DFT results

ordered Fe2Ga2Si0.5Ge0.5 (C2/m, monoclinic) was studied in HSE06 (remark: not the ground state), where its volume equals 15 Å³ per atom.

Within LDA, VNi (P21/m) (-0.8% uniaxial strain along [010]) is found to have a volume of 11 Å³ per atom.

Within HSE06, BaAuAs (P-6m2, hexagonal) is found to have a volume of 28 Å³ per atom.

BeZn3Cd2S4Se2 (P1, triclinic) was studied in PET-OMAD-S (machine-learned potential), where its volume equals 21 Å³ per atom.

ZrRu4Zn2Ge (P4/mmm) was studied in HSEsol, where its volume equals 14 Å³ per atom.

Within r2SCAN, BaRh2Cd (R-3m, rhombohedral) is found to have a volume of 25 Å³ per atom.

Within vdW-DF3-opt1, ScLaPt2Al2 (P-3m1, trigonal) (P = 4 GPa) is found to have a volume of 19 Å³ per atom.

CdSb2 (Pna2_1, orthorhombic) was studied in rev-vdW-DF2, where its volume equals 37 Å³ per atom.

Within HSE06+D3, Sr2CdI6 (P-31m, trigonal) is found to have a volume of 44 Å³ per atom.

Within r2SCAN, SrPdAg4 (P-6m2) (-1% biaxial strain in the (10-10) plane) is found to have a volume of 21 Å³ per atom.

ZrPtZn (Cmcm, orthorhombic) was studied in PBEsol, where its volume equals 17 Å³ per atom.

Hf2ZrTa3Ti6 (Cmmm) was studied in PBEsol, where its volume equals 18 Å³ per atom.

ordered Ca2NCl0.5I0.5 (R-3m, rhombohedral) ((11-20) plane strained biaxially by -1.2%) was studied in r2SCAN, where its volume equals 20 Å³ per atom.

Within PBEsol, MnPd2Pb (Fm-3m) is found to have a volume of 17 Å³ per atom.

Pt5RuGe2Si (Amm2, orthorhombic) was studied in LDA, where its volume equals 15 Å³ per atom.

ScAlN2 (P4/mmm) (at 2 GPa) was studied in PBEsol, where its volume equals 10 Å³ per atom.